DFT results

compound	space group	case	theory	remark	result
tetragonal Ga₉RuFe₂Sc₃	P4/mmm, No. 123	-	r2SCAN	-	magnetic moment 0.00 μ_B/atom
monoclinic copper(II) phosphate	P2₁/c, No. 14	-	HSE06	-	calculated direct band gap 3.91 eV
trigonal TiSc₂Na₂KSe₆	P31m, No. 157	-	r2SCAN	-	mean atomic volume 23.4 Å^3/atom
CoAuO2	P63/mmc	-	HSE06	-	calculated direct band gap 2.40 eV
monoclinic GaSi₃N₅	Pm, No. 6	-	r2SCAN	-	density 3.89 g/cm3; ΔE vs. competing phases 52 meV per atom; E_coh 5.62 eV/atom
RbBC8	P-62m	-	r²SCAN+rVV10	-	formation enthalpy -0.09 eV/atom
orthorhombic AgCu₅Co₄La₂	Pmmm, No. 47	-	r2SCAN	-	bulk modulus B 109 GPa
Re3Al	Pm-3n	(111) surface	PBEsol	-	work function Φ 4.76 eV
TaFe3	Cmcm	(221) surface	r2SCAN	-	surface energy 2.61 J/m2
monoclinic GeAs₂Se₅	P2₁, No. 4	-	r²SCAN+rVV10	-	magnetic moment 0.00 μ_B/atom
monoclinic WZrBaN₄	P2₁/m, No. 11	-	r2SCAN	-	density 6.37 g/cm3; ΔE vs. competing phases -31 meV per atom; E_coh 6.20 eV/atom
WBO4	I41/a	-	r²SCAN+U	-	mean atomic volume 7.9 Å^3/atom
monoclinic LaGeSe₃	P2₁/c, No. 14	nonmagnetic calculation	r²SCAN+rVV10	-	density 5.61 g/cm3; E_coh 4.62 eV/atom
triclinic Al₃FeRb₂	P-1, No. 2	-	r2SCAN	-	magnetic moment 0.00 μ_B/atom
trigonal Si₂O₃I₂	P321, No. 150	-	HSE06	-	calculated E_gap 5.13 eV
orthorhombic Ga₂FeGe	Cmc2₁, No. 36	-	r2SCAN	-	density 7.55 g/cm3; ΔE vs. competing phases 142 meV per atom; E_coh 3.49 eV/atom; DOS at the Fermi level 0.45 per eV per atom
monoclinic GaZn₂MgN₃	Cm, No. 8	-	r2SCAN	-	density 5.39 g/cm3; ΔE vs. competing phases 25 meV per atom; E_coh 3.54 eV/atom
orthorhombic dimanganese boride	-	(133) facet	r2SCAN	-	surface energy 2.54 J/m2
YGaO2	P31m	-	r2SCAN	-	mean atomic volume 14.7 Å^3/atom
hexagonal Cr₃MoMg₂C₂	P6₃/mmc, No. 194	-	r2SCAN	-	density 5.04 g/cm3; ΔE vs. competing phases 131 meV per atom; E_coh 4.25 eV/atom; DOS at the Fermi level 0.38 per eV per atom
FeScGaAlN4	P3m1	-	r2SCAN	-	ΔE vs. competing phases 86 meV per atom; DOS at the Fermi level 0.08 per eV per atom
monoclinic Al₂Co₅W₆	C2/m, No. 12	-	r2SCAN	the magnetic order is undecided	magnetic moment 0.11 μ_B/atom
MgSc3GeN5	Cmc21	-	r2SCAN	-	mean atomic volume 11.3 Å^3/atom
tetragonal PaYCe₂O₈	I-4m2, No. 119	-	r2SCAN	-	magnetic moment 0.00 μ_B/atom